First-principles data

| formula | system | method | remark | result |
|---|---|---|---|---|
| amorphous SiO2 with 1.4 free OH per nm² | etch step (*O)SiF3 + HF(g) + NH3(g) → *OH + NH3(g) + SiF4(g) (HF breaking the last Si-O back bond, with NH3 as the proton's relay; once the site has reacted with 2 HF), at the Si that starts bonded to F at 1.56, F at 1.57, F at 1.58 and O at 1.59 Å, whose 1.59 Å bond breaks, 1.45 nm² cell | r2SCAN+rVV10 | one patch of a glass that a learned potential made; one site of one small amorphous model; the saddle covers only a later part of the step; the surface is metastable, as it has a lower form | change Δp in the outward component of the cell's electric dipole moment from the starting surface to the activated complex 0.31 e Å |
| F-terminated Si(110) (one F per surface Si atom) | etch step (*Si)(*SiF)2SiF + HCl(g) → (*Si)(*SiF)SiClF + *SiHF (HCl breaking the Si-Si chain bond), periodic slab with a lateral area of 1.25 nm² | r2SCAN+rVV10 | - | change Δp in the outward component of the cell's electric dipole moment from the starting surface to the activated complex -0.11 e Å; q_Hirshfeld(reacting Cl, TS) -0.09 e; q_Hirshfeld(reacting H, TS) -0.02 e; change Δp in the outward component of the cell's electric dipole moment from the starting surface to the final state with products adsorbed 0.02 e Å |